Task: estimate the PBEsol on HSE06 geometries result for the F–Mg complex (F_O–Mg_Hf) in o-hafnium oxide (No. 29) (charge 0, spin 1/2, on the O site with 3 Hf at a mean 2.10 Å, about C1 symmetry, nucleus: F with 2 Hf at 2.10 to 2.22 Å and 1 Mg at 2.33 Å, part of the defect, 3.06 Å from the atom with the most spin) (remark: this charge is never the stable one; the electron may be partly the host's own).
Answer: ∫(ρ↑ − ρ↓) dV over the atom's Voronoi cell 0.001 electrons

Q: What does r2SCAN+rVV10 give for W substituted at Sc sites of the Al₃Sc(111)/graphene bilayer coincidence interface (solute coverage of one atom per 0.87 nm², surface unit cells matched 3:16, relative rotation 30°, 1.8% and 1.8% strain on graphene) (remark: not checked against measurements; an idealized interface, with no sites tried inside the graphene)?
A: The E_seg at the most stable segregation site, relative to a substitutional site in bulk Al₃Sc (negative if bound) is -1.11 eV.

Q: What does HSE06 give for Ir on Ti's site in rutile TiO2 (P42/mnm) (charge 0, spin 1/2, about C2h symmetry, nucleus: Ir with 6 O at 1.96 to 2.02 Å, part of the defect and with the most spin)?
A: The ∫(ρ↑ − ρ↓) dV over the atom's Voronoi cell is 0.666 electrons, the atomic s spin population ρ_s (PAW sphere) is 0.041 electrons, the site-projected net spin of p character (PAW sphere) is 0.004 electrons and the d contribution to the site's PAW-sphere spin magnetisation is 0.670 electrons.

Q: What does r2SCAN with HSE06 band edges give for the Pd interstitial (Pdᵢ) in c-boron nitride (Δμ_i = 0 for all elements, relative to the elemental phases) (remark: a lower state may be missing; not converged with the cell's size; not checked against measurements)?
A: The E_form (E_F at midgap) is 18.72 eV and the defect charge state q (E_F at midgap) is 0.00 e.

Task: estimate the r2SCAN+rVV10 result for the etch step (*Si)SnF3 + F(g) → *Si• + SnF4(g) (F• breaking the last Sn-Si back bond, from the Sn side; once the site has reacted with 2 F2; Sn in place of the reacting Si atom) on Si(100)-(2×1) passivated with one F per dimer atom (two per dimer) (periodic surface cell, 1.18 nm² in area).
Answer: change in zero-point energy from the separated reactants to the separated products 0.03 eV

Q: What does RPBE//rev-vdW-DF2 give for the reaction cyclo[C(CH)CCHCHCH]* → cyclo[C(CH)CCCHCH]* + H* on Al-terminated Ni2Al3(10-11)?
A: The activation energy from the adsorbed reactant is 1.36 eV.

Task: estimate the ωB97M-V/C-PCM//B3LYP-D4 result for the Si–Si bond-breaking reaction between water and SiF₃-Si(SiH₃)(GeH₃)₂ (a cluster representing SiGe) under aqueous conditions (alternative associative route rather than the lowest found, in neat water with 3 additional explicit waters) (remark: this method missed its lab check).
Answer: activation free energy at 25 °C (largest rise from the reactants or any earlier minimum) 93.8 kJ mol⁻¹

Task: estimate the HSE06 on r2SCAN+rVV10 geometries result for tetragonal P42/nmc HfO₂ with Mg and Mo substituting 3.12% and 3.12% of the cations, respectively (zero stress, one Hf₃₀MgMoO₆₄ special quasirandom structure (SQS)) (remark: not checked against measurements).
Answer: calculated E_g (counting any defect levels) 3.51 eV

Q: What does TASK on r2SCAN geometries give for cubic SrTiO₃ (Pm-3m) with La/(La+Sr) = 3.7% (6.2×10²⁰ cm⁻³) (periodically repeated neutral dopants, lattice constants fixed at the undoped r2SCAN values, no SOC) (remark: not checked against measurements; forms that distort the whole host were lower)?
A: The number of delocalised electrons contributed per dopant is 1.

Task: estimate the RPBE on r2SCAN geometries result for Rh at the C position (Rh_C) in Mo₂C (dimolybdenum carbide) (No. 60) (element-rich limits at μ_i = μ_i(pure element) or where a vacancy formation energy reaches zero, other compounds neglected) (remark: not checked against measurements).
Answer: dissolution energy of Rh from bulk Rh (Mo-rich) 4.19 eV and dissolution energy of Rh from bulk Rh (C-rich) 4.74 eV

Task: estimate the r2SCAN+rVV10 result for α-quartz SiO2(10-10) with 7.6 vicinal silanols per nm², after replacing 5.3 OH per nm² by Cl (periodic surface cell, 1.31 nm² in area).
Answer: Q_Bader (mean) of added Cl bound to 1 Si -0.77 e and mean Cl-Si bond length for added Cl bonded to 1 Si 2.028 Å

Q: What does HSE06 on r2SCAN geometries give for an O atom (bonded to 2 Ga and 1 Zn; 3.94 Å from the defect) at an O vacancy holding two H (charge +2; as one H on metal and a hydroxyl; the missing O was bonded to 2 Ga and 1 Zn; nearest metals Ga at 1.7 Å, Ga at 1.9 Å, Zn at 2.3 Å, Zn at 2.7 Å and Ga at 3.4 Å) in amorphous Ga-Zn-O with Ga:Zn = 1:1 (remark: such values missed their lab check; a learned potential made the glass)?
A: The NQCC C_Q for ¹⁷O is 6.04 MHz.

Task: estimate the r2SCAN result for an In atom (with a share of the trapped electrons; neighbours O at 2.08, 2.12, 2.19, 2.20 and 2.34 Å; nearest metal Ga at 3.07 Å; 2.19 Å from the defect) at an O vacancy with one H 4.4 Å away (charge -1; as H on metal; the missing O was bonded to 3 In; the metals nearest to the vacant site are In at 1.5 Å, In at 2.2 Å, Ga at 2.5 Å, In at 2.7 Å and In at 3.5 Å) in amorphous In-Ga-Zn oxide (In:Ga:Zn = 3:1:2) (remark: a learned potential made the glass; it may ionize in a larger cell; metals trap two of the electrons, and in HSE06 such forms are almost never as stable as charge +1; includes a lasting rearrangement of the glass).
Answer: excess s-electron population in the atomic sphere over that of the same atom in the absence of the defect 0.05

Q: What does optB88-vdW//rev-vdW-DF2 give for Al(CH₃)₃* → Al(CH₃)₂* + CH₃* over IrAl(110) terminated by Al and Ir, Cl precoverage 7.8 nm⁻² (slab area 1.02 × 10⁻¹⁴ cm² per cell) (remark: the same calculation in rev-vdW-DF2 missed its lab check on clean surfaces' barriers; the layer rearranges into a higher form than its reference, and a lower one may exist; only an estimate, as no saddle converged)?
A: The activation energy of the reverse reaction from the separately adsorbed products is 0.34 eV.

Q: What does PBE0-D3(BJ)//ωB97X-D3(BJ) give for the gas-phase dissociation GeCl3(hfac) → GeCl2(hfac) + Cl (hfac: hexafluoroacetylacetonato) (remark: not checked against measurements)?
A: The bond dissociation energy at 0 K is 2.80 eV.

Task: estimate the PBEsol on HSE06 geometries result for Co at the Si position (Co_Si) in 3C-silicon carbide (No. 216) (3C polytype, charge -1, spin 2, about D2d symmetry, nucleus: Si with 4 C at 1.85 to 1.89 Å, 3.08 Å from the atom with the most spin, mean of 8 alike) (remark: not a gapped ground state in this method).
Answer: ∫(ρ↑ − ρ↓) dV over the atom's Voronoi cell 0.026 electrons

Task: estimate the r2SCAN result for Mn on Zr's site in monoclinic ZrO2 (P21/c) (net spin 4 μB at charge +1 and 3 μB at charge 0) (remark: the spin is unsure; the host also self-traps holes; such energies were too low in their lab check).
Answer: vertical hole photoionization energy of the defect in charge state +1 0.83 eV

Task: estimate the HSE06 result for the Hf–Mg complex (Hf_Al–Mg_Al) in theta-alumina (lowest-energy configuration for each charge state) (remark: the supercell may bias an open shell's anisotropy; not checked against measurements).
Answer: ∂E^f/∂ε_biax, (001) plane, tensile ε > 0, q = +1, E_F = VBM -327 meV/% and ∂E_form/∂ε for [100] uniaxial loading with free lateral relaxation, tensile strain positive, charge +1, Fermi energy at the VBM -81 meV/%

Q: What does r2SCAN give for one additional Cl atom incorporated in an amorphous W₆₄B₂₀N₁₆ matrix (in one cell, at the most stable site, with nearby atoms W 2.43, W 2.43, W 2.44, W 2.54, N 2.72, N 2.76, W 2.84 Å away) (remark: a most stable site has a host atom moved to another place, and a lower one may have been missed; a learned potential made the glass)?
A: The Cl vib. freq. (lowest of 3, fixed host) is 236 cm-1, the frequency of the second-lowest of the three chlorine vibrational modes with the host held fixed is 305 cm-1 and the vibration frequency of the stiffest of the three chlorine modes in a static host is 323 cm-1.

Q: What does ωB97X-D3(BJ) give for the reactant complex (RC) of the oxidative addition Ru(CO)₃(g) + H₂S(g) → RuH(SH)(CO)₃(g) (total electron spin 0)?
A: The S − ΣS(free reactants) at 298 K, 1 bar is -148.4 J/(mol K) and the q_Hirshfeld (first reactant fragment) is -0.23 e.

Q: What does PBEsol ΔSCF on HSE06 geometries give for a Ga atom (bonded to 3 N at 1.96 to 1.97 Å and 1 Ga at 2.85 Å; 1.9 Å from the defect's centre; 3.7 Å into the GaN from the interface) at an N vacancy (charge 0; spin moment 1 μB; 4.4 Å into the GaN from the interface) in a stack of SiO₂/GaN(11̄00) (remark: atoms' shifts narrowly missed their lab check; one small model of the interface)?
A: The initial-state part of ΔE_B(Ga 2p) w.r.t. the mean E_B of interior sites in GaN with the defect absent is 0.27 eV and the Ga 2p CLS, final-state term (zero at the mean line inside defect-free GaN) is -0.50 eV.

Q: What does r2SCAN+rVV10 give for the band of the rock of CH3 bonded to Si (mixed with the wag of SiH2 bonded to C and Si; 2 modes per cell) at the reacting site after the step SiH3CH3(g) → SiH2CH3* + H* (at the two atoms of one dimer (bare Si and bare Si)) on clean Si₀.₂₅Ge₀.₇₅(001) (2 × 1) (computational cell 2.5 nm² in area) (remark: the product may have lower forms)?
A: The intensity-weighted average harmonic wavenumber is 868 cm-1 and the ω_harm (D in place of H) is 677 cm-1.

Q: What does harmonic transition-state theory on r2SCAN+rVV10//rev-vdW-DF2 give for adsorbed SiH(CH₃)₃ → adsorbed Si(CH₃)₃ + adsorbed H on Ru(0001) bearing 3.1 Me-amd ligands per nm² (1.59 nm² cell, Me-amd: N,N'-dimethylacetamidinate) (remark: the same calculation in rev-vdW-DF2 missed its lab check on clean surfaces' barriers; the barrier may be too high, as the path starts above the reactants' lowest state; may be too fast, as any rise to the separated fragments isn't counted)?
A: The log10(k_f/s⁻¹) at 200 °C is 0.2, the log10(k_f/s⁻¹) at 300 °C is 1.9, the log10(k_f/s⁻¹) at 400 °C is 3.0 and the log10 of the reactive sticking coefficient at 300 °C, neglecting site blocking by the layer is -10.6.

Task: estimate the harmonic transition-state theory on RPBE//rev-vdW-DF2 result for ring-opening reaction of cyclo[CCCHCHCH]* to adsorbed CCHCHCHC over Ir(100).
Answer: log10(k_f/s⁻¹) at 200 °C 6.9, log10(k_f/s⁻¹) at 300 °C 8.2, log10(k_f/s⁻¹) at 400 °C 9.1 and log10 of the reverse rate constant in s⁻¹ at 300 °C 5.5

Task: estimate the HSE06 on r2SCAN geometries result for a Ga atom (bonded to 5 O; 2.64 Å from the defect) at an O vacancy holding two H (charge +2; as one H on metal and a hydroxyl; the missing O was bonded to 2 In and 2 Ga; nearest metals Ga at 1.9 Å, Ga at 2.4 Å, In at 2.5 Å, In at 3.0 Å and In at 3.4 Å) in a-In–Ga–Zn–O with cation ratio In:Ga:Zn = 2:3:1 (remark: such values missed their lab check; a learned potential made the glass).
Answer: ⁷¹Ga C_Q 17.9 MHz

Q: What does r2SCAN+rVV10//rev-vdW-DF2 give for CH₄ adsorbed on (110)-oriented, Al/Co-terminated CoAl after prior adsorption of 4.4 AlCl per nm² (slab area 0.91 × 10⁻¹⁴ cm² per cell) (remark: the same calculation in rev-vdW-DF2 missed its lab check on clean surfaces; the program warned about an electronic state; the slab's lower magnetic state isn't used)?
A: The E_ads (negative if bound) is -0.24 eV and the adsorption energy difference from the bare surface (positive if weaker) is -0.11 eV.

Task: estimate the r2SCAN result for an In atom (neighbours O at 2.08, 2.14, 2.24 and 2.28 Å; H at 1.87 Å; nearest metal In at 3.12 Å; 1.87 Å from the defect) at an O vacancy holding one H (charge +1; as H on metal; the missing O was bonded to 3 In and 1 Zn; nearest metals In at 2.2 Å, In at 2.3 Å, Zn at 2.7 Å, In at 2.7 Å and Zn at 3.6 Å) in amorphous In-Ga-Zn oxide (In:Ga:Zn = 10:1:1) (remark: not checked against measurements; a learned potential made the glass; without the cell's charged background, about 0.2 eV higher per unit of positive charge; with the core hole its sign may differ).
Answer: initial-state contribution to the In 1s binding energy shift from the average over In atoms in the defect-free film 0.84 eV and ΔE_B(In 1s, initial state) with respect to the same site in the defect-free cell 0.18 eV

Q: What does rev-vdW-DF2 give for HI adsorbed on Rh(111) precovered with 1.9 (MeCp) per nm² (1.57 nm² cell) (remark: this method missed its lab check on clean surfaces; a bond is so stretched that an adsorbate may be little more than its pieces; includes a transfer of charge that depends on the cell, and is probably overstated)?
A: The E_ads (negative if bound) is -0.73 eV.

Q: What does LAK on r2SCAN geometries give for a Ga atom (bonded to 5 O at 1.83 to 2.09 Å) in amorphous In-Ga-O with In:Ga = 2:1 (defect-free, melt-quenched sample 4) (remark: such values missed their lab check; a learned potential made the glass)?
A: The ⁷¹Ga C_Q is 12.9 MHz.

Task: estimate the RPBE + harmonic transition-state theory on rescaled rev-vdW-DF2 geometries and vibrations result for N diffusing outward at the Cu(110) surface (from the preferred subsurface site in the top 2.15 Å to the preferred adsorption site, at 1.8 N atoms per nm²) (remark: the same calculation in rev-vdW-DF2 missed its lab check; a host atom moved far off its site).
Answer: log₁₀[k(200 °C)/s⁻¹] 12.4, log₁₀[k(300 °C)/s⁻¹] 12.5 and log₁₀[k(400 °C)/s⁻¹] 12.6

Task: estimate the r2SCAN with a full core hole result for an O atom (neighbours Ga at 1.87 Å (which has 4 O), Zn at 2.09 Å (4 O), In at 2.15 Å (5 O), In at 2.27 Å (6 O); 2.25 Å from the defect) at an O vacancy (charge +2; the missing O was bonded to 2 In, 1 Ga and 1 Zn; nearest metals In at 2.0 Å, Zn at 2.1 Å, Ga at 2.3 Å, In at 2.8 Å and In at 2.8 Å) in InGaZnO₄ quenched into the amorphous state at 3 K ps⁻¹ (broadened by 1 eV, energy scale aligned to the experimental peak of ZnO) (remark: such values missed their lab check; a learned potential made the glass; includes a lasting rearrangement of the glass).
Answer: O K-edge absorption threshold (taken at a cross-section of 0.25 Mb) 532.14 eV, center of gravity of the O K-edge absorption from 528 to 548 eV 538.44 eV, energy of the 1st of 2 peaks in the oxygen K-edge X-ray absorption spectrum 534.9 eV and energy of the 2nd of 2 peaks in the O K-edge XANES 538.5 eV

Task: estimate the HSE06 on r2SCAN geometries result for an O atom (bonded to 2 In and 1 Zn; 3.53 Å from the defect) at an O vacancy (charge 0; the missing O was bonded to 1 Ga and 2 Zn; nearest metals Zn at 1.6 Å, Ga at 1.6 Å, Zn at 2.1 Å, Zn at 3.3 Å and Ga at 3.3 Å) in a-In–Ga–Zn–O with cation ratio In:Ga:Zn = 1:1:2 (remark: such values missed their lab check; a learned potential made the glass; includes a lasting rearrangement of the glass).
Answer: NQCC C_Q for ¹⁷O 5.82 MHz